Ti4WPd3 (space group P4/mmm) by r2SCAN -> plasma frequency 3.86 eV, rms Fermi velocity 3.32 ×10⁵ m/s, resistivity times mean free path 11.9 ×10⁻¹⁶ Ω m², lowest plasma frequency 2.68 eV, highest plasma frequency 4.33 eV, resistivity times mean free path along best axis 9.56 ×10⁻¹⁶ Ω m²
LaRhPdGa2 (space group P4/nmm) by r2SCAN -> plasma frequency 3.96 eV, rms Fermi velocity 5.03 ×10⁵ m/s, resistivity times mean free path 17.1 ×10⁻¹⁶ Ω m², lowest plasma frequency 3.08 eV, highest plasma frequency 4.33 eV, resistivity times mean free path along best axis 14.3 ×10⁻¹⁶ Ω m²